Simulation summary

orthorhombic K2UCl5 (Pnma) / r2SCAN+U shifted to the HSE06 gap / photon energy hν at the 1 per micron onset of direct absorption 3.24 eV / computed absorption threshold measured from the band-gap energy 0.02 eV / photon energy hν at the 10 per micron onset of direct absorption 3.84 eV / absorption coefficient at 589 nm from direct transitions 0.00 per μm / η_max of an ideal 0.5 μm thick solar cell (direct transitions only) 2.6 %
La3Co4Ge4 (I-43m) / r²SCAN / Co NQCC (absolute value) 15.7 MHz / Co NQR frequency ν_NQR (highest line) 3.37 MHz / electric field gradient Vzz at Ge -7.00 ×10²¹ V/m² / Ge quadrupolar asymmetry parameter ηQ 0.00 / Ge NQCC (absolute value) 33.2 MHz / Ge NQR frequency ν_NQR (highest line) 5.53 MHz
Sc6Au5Zn (Cmmm) / r²SCAN / N(EF) with SOC 0.56 per eV per atom
orthorhombic La2YRu (Pnma) / r²SCAN / enthalpy of formation -0.23 eV per atom
monoclinic CsCrUO6(OH)·H2O (P2_1/c) / r²SCAN / average Bader volume of Cs 37.2 Å³ / average Bader volume of Cr 7.3 Å³ / average Bader volume of U 14.3 Å³ / average Bader volume of O 17.6 Å³ / average Bader volume of H 2.2 Å³
monoclinic Ba2PtAu2 (C2/m) / r²SCAN / N(EF) with SOC 0.41 per eV per atom
cubic PuB6 (Pm-3m) / r²SCAN / C_abs/V of a small sphere in water (400–700 nm) 15 μm²/μm³ / C_abs/V of a small sphere in water (700–1350 nm) 6.3 μm²/μm³
Cs2AgBiF6 (Fm-3m) / r2SCAN+SOC / r2SCAN band gap with spin-orbit coupling 2.73 eV
LaPt2GaAl (I-4m2) / r²SCAN / dip position in the reflection spectrum 480 nm / dip reflectance 36 %
tetragonal HfAu4 (I4/m) / r²SCAN / average Bader volume of Hf 12.6 Å³ / average Bader volume of Au 19.1 Å³
tetragonal Ba4SrCl10 (I4/m) / r2SCAN+SOC / spin splitting of the valence band 0.00 meV / valence-band spin-splitting coefficient α 0.00 eV Å / conduction-band spin splitting 0.00 meV / conduction band spin splitting parameter αc 0.00 eV Å
monoclinic Sc8RuCu2 (C2/m) / r²SCAN / intensity reflection coefficient at 450 nm 48 % / intensity reflection coefficient at 550 nm 49 % / intensity reflection coefficient at 633 nm 52 % / intensity reflection coefficient at 650 nm 51 %
cubic CaPdSi (P2_13) / r²SCAN / enthalpy of formation -0.78 eV per atom
monoclinic EuScGe2O7 (C2) / r²SCAN / Ge NQCC (absolute value) 30.5 MHz / Ge NQR frequency ν_NQR (highest line) 5.03 MHz
La2RhAgGa (P21/m) / r²SCAN / Ag 4d PDOS per atom integrated over occupied states 9.7 / DOS-weighted average of E − EF over occupied Ag 4d states -5.14 eV / Ga 4s PDOS per atom integrated over occupied states 1.3 / DOS-weighted average of E − EF over occupied Ga 4s states -6.34 eV / Ga 4p PDOS per atom integrated over occupied states 2.2 / DOS-weighted average of E − EF over occupied Ga 4p states -2.32 eV
Rb3TlI4 (I4/mmm) / r2SCAN+rVV10 / I 5p-band center vs. VBM (occupied states) -1.12 eV
monoclinic Nb2W3B2 (C2/m) / r²SCAN / interband ε2 at 3 eV 20 / interband ε2 at 5 eV 16
tetragonal CaSbTe2F (P4/nmm) / r2SCAN+rVV10 / perceptual lightness L* 77 / CIELAB a* (+ red, − green) -3 / b* 5 / C* 6
Sc8CSe3S4 (R-3m) / r²SCAN / perceptual lightness L* 57 / CIELAB a* (+ red, − green) 16 / b* 3 / C* 16
tetragonal Sr2Rh4GeBi3 (P-4m2) / r²SCAN / magnetization 0.024 T / P(EF) 11 %
orthorhombic Na3PdH4 (Pmn2_1) / r²SCAN / dip position in the reflection spectrum 440 nm / dip reflectance 9 %
monoclinic Hf4CN2 (C2/m) / r²SCAN / real dielectric function ε1(633 nm) 2.5 / imaginary part of the dielectric constant at a wavelength of 633 nm 15
monoclinic Ba2Ti3Se8 (C2/m) / r2SCAN+rVV10 / b-axis hole effective mass 0.26 mₑ / mh* (4° from c) 0.84 mₑ / hole effective mass at 4° from the normal to the bc plane 16 mₑ
tetragonal Y6InAl (P4/mmm) / r²SCAN / C_abs/V of a small sphere in water (400–700 nm) 26 μm²/μm³ / C_abs/V of a small sphere in water (700–1350 nm) 4.1 μm²/μm³